Calculated properties

1. clean TiN(100), surface N atom (bonded to 5 Ti, and to Al of the adsorbate; level with the adsorbate-free surface's top heavy atom) beside the adsorbed product of the step AlCl3 → AlCl2* + Cl*, coverage 0.86 × 10¹⁴ cm⁻²: r2SCAN ΔSCF on r2SCAN+rVV10 geometries (remark: its lab check passed, but had no case like this; the product may have lower forms) N 1s core-level binding energy relative to E_F (calibrated against one experimental peak) 397.01 eV, binding energy offset of the nitrogen 1s photoemission peak from the substrate's own peak -0.21 eV, initial-state N 1s chemical shift referenced to the substrate signal -0.21 eV, final-state relaxation term in BE(N 1s) − BE(substrate N 1s) 0.00 eV
2. hydroxylated monoclinic HfO2(001) surface (7.6 bridging OH/nm²), N atom (in C11H24HfN3; bonded to H, 2 C and Hf; donating an H bond to O) of reacted HfCp(NMe2)3 (turned into C11H24HfN3 (with H from the slab, on Hf and O)), coverage 0.95 × 10¹⁴ cm⁻²: PBEsol ΔSCF on r2SCAN+rVV10 geometries (remark: its lab check passed, but had no case like this; other products may be lower) N 1s BE (vs. E_vac of the adsorbate-free surface, one-point calibration to experiment) 404.96 eV
3. clean Cu(111), N atom (bonded to 2 C and Zr, and to Cu of the surface; one of 2 alike) of intact adsorbed Zr(NMe2)4, coverage 0.67 × 10¹⁴ cm⁻²: PBEsol ΔSCF on r2SCAN+rVV10 geometries (remark: its lab check passed, but had no case like this) N 1s core-level binding energy relative to E_F (calibrated against one experimental peak) 398.35 eV
4. OH-terminated amorphous InGaZnO4 (6.9 OH nm⁻²), N atom (in C12H33N4Zr; bonded to H, 2 C and Zr) of reacted Zr(NEtMe)4 (turned into C12H33N4Zr (with H from the slab, on Ga and O)), coverage 0.43 × 10¹⁴ cm⁻²: HSE06 ΔSCF on r2SCAN+rVV10 geometries (remark: its lab check passed, but had no case like this; one small patch, and a learned potential made the glass; the surface is metastable, as it has a lower form; other products may be lower) N 1s BE (vs. E_vac of the adsorbate-free surface, one-point calibration to experiment) 404.45 eV
5. a-SiO2/a-InGaZnO4 stack, added N atom (bonded to 1 Ga at 1.87 Å, 2 In at 2.09 to 2.11 Å and 1 Zn at 2.18 Å; 1.3 Å into the amorphous InGaZnO4 from the interface) at an O vacancy with added N (charge -1; 1.3 Å into the amorphous InGaZnO4 from the interface) in a stack: HSE06 ΔSCF (remark: atoms' shifts narrowly missed their lab check; one small model of the interface) N 1s core-level binding energy referenced to the a-InGaZnO4 VBM (calibrated against one experimental line) 393.39 eV
6. hydroxylated wurtzite ZnO(0001), with 5.6 bridging OH per nm², N atom (in C5H15N2Sn; bonded to 2 C and Sn, and to Zn of the surface) of the adsorbed product of the step O-H* + SnMe(NMe2)3 → O-SnMe(NMe2)2* + HNMe2, coverage 0.92 per nm²: r2SCAN ΔSCF on r2SCAN+rVV10 geometries (remark: its lab check passed, but had no case like this; the slab has an unscreened polarization field; the slab's own field lowers the top's lines by roughly 0.2 eV against the substrate's; the product may have lower forms) N 1s BE (vs. E_vac of the adsorbate-free surface, one-point calibration to experiment) 401.43 eV
7. nitrided SiO2 on 4H-SiC(11-20), N atom (bonded to 1 H at 1.03 Å and 3 Si at 1.84 to 1.87 Å; bonded to the added H; 1.1 Å into the 4H-SiC from the interface) at interstitial H (charge +1; 1.9 Å into the 4H-SiC from the interface) in a stack: r2SCAN ΔSCF on HSE06 geometries (remark: atoms' shifts narrowly missed their lab check; one small model of the interface) N 1s CEBE (zero at E_V of 4H-SiC, scale calibrated to one measured line) 398.76 eV
8. monoclinic HfO2(010) sandwiched between TiN(001) electrodes with an excess of 7.5 O atoms/nm², added N atom (bonded to 2 Ti at 1.78 to 1.96 Å and 1 Hf at 2.05 Å; 1.5 Å into the monoclinic HfO2(010) from the electrode's outer plane) at N on O's site (1.5 Å into the monoclinic HfO2(010) from the electrode's outer plane) in a stack: LAK ΔSCF on r2SCAN geometries (remark: atoms' shifts narrowly missed their lab check; one small model of the interface; includes a wider rearrangement of the stack) Fermi-level-referenced N 1s binding energy (calibrated with one measured line) 395.31 eV, N 1s XPS chemical shift from the mean line of the electrode interior in the defect-free stack -1.69 eV
9. (101) face of alpha-cristobalite SiO2 carrying 4.9 hydroxyls per square nanometre as single silanols, N atom (in C7H14HfN3; bonded to 2 C and Hf; accepting an H bond from O) of the adsorbed product of the step O-Hf(C5H5)(NMe2)2* + N2H4 → O-Hf(C5H5)(NMe2)(NHNH2)* + HNMe2 (earlier: HfCp(NMe2)3 binds at O-H and loses NMe2 as HNMe2), coverage 0.61 × 10¹⁴ cm⁻²: r2SCAN ΔSCF on r2SCAN+rVV10 geometries (remark: its lab check passed, but had no case like this; the product may have lower forms) N 1s BE (vs. E_vac of the adsorbate-free surface, one-point calibration to experiment) 403.56 eV
10. β-Si3N4(0001) termination carrying 6.0 NH2 + 6.0 NH per nm², surface N atom (bonded to H and Si, and to Si of the adsorbate; donating an H bond to N; 0.1 Å above the adsorbate-free surface's top heavy atom) beside the adsorbed product of the step N-SiH(NMe2)2* + H → N-Si(NMe2)2* + H2 (earlier: SiH(NMe2)3 binds at N-H and loses NMe2 as HNMe2), coverage 0.67 × 10¹⁴ cm⁻²: r2SCAN ΔSCF on r2SCAN+rVV10 geometries (remark: its lab check passed, but had no case like this; the product may have lower forms) N 1s BE (vs. E_vac of the adsorbate-free surface, one-point calibration to experiment) 401.35 eV, binding energy offset of the nitrogen 1s photoemission peak from the substrate's own peak 0.93 eV, initial-state N 1s chemical shift referenced to the substrate signal 0.64 eV, final-state relaxation term in BE(N 1s) − BE(substrate N 1s) 0.29 eV
11. bare Ir(111), N atom (bonded to 2 C and Hf) of intact adsorbed HfCp(NMe2)3, coverage 0.98 per nm²: RPBE ΔSCF on r2SCAN+rVV10 geometries (remark: its lab check passed, but had no case like this; partly dissociated, with a bond stretched by over 18%; the hole is probably overscreened in this small cell; a charge-transfer final state, so the main line may lie higher) N 1s core-level binding energy relative to E_F (calibrated against one experimental peak) 397.65 eV
12. hydroxylated monoclinic ZrO2(-111), with 4.5 bridging OH per nm², N atom (bonded to 2 C, and to Zr of the surface) of intact adsorbed imidazole, coverage 0.75 per nm²: r2SCAN ΔSCF on r2SCAN+rVV10 geometries (remark: its lab check passed, but had no case like this) N 1s BE (vs. E_vac of the adsorbate-free surface, one-point calibration to experiment) 404.35 eV